Ruddlesden-Popper Ba3Zr2S7 (I4/mmm) by r2SCAN → mass per unit volume 4.20 g/cm³, decomposition energy ΔE_d (compound minus competing phases) 7 meV atom⁻¹, atomization energy per atom 5.37 eV/atom
Sr3Pd4As4 (Pmmm) by r2SCAN → mass per unit volume 6.89 g/cm³, decomposition energy ΔE_d (compound minus competing phases) -2 meV atom⁻¹, atomization energy per atom 4.01 eV/atom, Fermi-level density of states 0.31 per eV per atom
BiScTe3 (R3m) by r2SCAN → mass per unit volume 6.33 g/cm³, decomposition energy ΔE_d (compound minus competing phases) 26 meV atom⁻¹, atomization energy per atom 3.46 eV/atom
Er3GaS6 (Cmc2_1) by r2SCAN → mass per unit volume 5.71 g/cm³, decomposition energy ΔE_d (compound minus competing phases) 0 meV atom⁻¹ [experiment: density = 5.83 g/cm³ (orthorhombic, X-ray density)]
Tl2MgSiTe4 (I-42m) by r2SCAN → mass per unit volume 6.22 g/cm³, decomposition energy ΔE_d (compound minus competing phases) -9 meV atom⁻¹, atomization energy per atom 2.94 eV/atom
Mn2NbS6 (C2/m) by r²SCAN+rVV10 → mass per unit volume 3.88 g/cm³, decomposition energy ΔE_d (compound minus competing phases) 76 meV atom⁻¹, atomization energy per atom 4.45 eV/atom, Fermi-level density of states 0.33 per eV per atom
Ca2Pd3Cu (R-3m) by r²SCAN+rVV10 → mass per unit volume 7.14 g/cm³, decomposition energy ΔE_d (compound minus competing phases) -28 meV atom⁻¹, atomization energy per atom 4.26 eV/atom, Fermi-level density of states 0.36 per eV per atom
CaZrV2O8 (I-4m2) by r2SCAN → mass per unit volume 3.97 g/cm³, decomposition energy ΔE_d (compound minus competing phases) -11 meV atom⁻¹, atomization energy per atom 6.39 eV/atom